monoclinic Ga2O3, Te_O, on the O site with 3 Ga neighbours at a mean 1.91 Å, net spin 0 μB at charge +2 and 1 μB at charge +1 / DD-r²SCAN (remark: a lower electronic state was found; one charge is never the lowest (negative U); one vibration describes it poorly; other motions may carry the capture; the host also self-traps holes; such barriers missed their lab check, and real ones can be far lower) / nonradiative hole capture barrier in the Marcus approximation, charge state +1 before capture 0.11 eV
Si, H_i–Ag_Si, net spin 1 μB at charge +1 and 2 μB at charge 0 / HSE (remark: the spin is unsure; such barriers missed their lab check, and real ones can be far lower) / nonradiative electron capture barrier in the Marcus approximation, charge state +1 before capture 1.61 eV / nonradiative hole capture barrier in the Marcus approximation, charge state 0 before capture 0.02 eV
monoclinic HfO2 [P21/c], S on O's site, on the O site with 3 Hf neighbours at a mean 2.08 Å, net spin 0 μB at charge +6 and 1 μB at charge +5, in a metastable form at charge +6 / HSE (remark: it has rearranged away from the named sites; the same atoms are lower as another defect; one charge is never the lowest (negative U); an unsure charge correction; other motions may carry the capture; one vibration describes it poorly; such barriers missed their lab check, and real ones can be far lower) / nonradiative electron capture barrier in the Marcus approximation, charge state +6 before capture 0.52 eV
alpha-quartz SiO2 [No. 154], Se_O, net spin 2 μB at charge +2 and 1 μB at charge +1, in a metastable form at charge +2 / HSE (remark: the carrier changes its orbital on the way; one vibration describes it poorly; from an extrapolated curve; such barriers missed their lab check, and real ones can be far lower) / nonradiative hole capture barrier in the Marcus approximation, charge state +1 before capture 0.12 eV